DFT results

Task: estimate the r²SCAN result for a (001) slab of CuAl3P2Se2 (P-4m2) (remark: may be polar).
Answer: surface energy 1.2 J/m2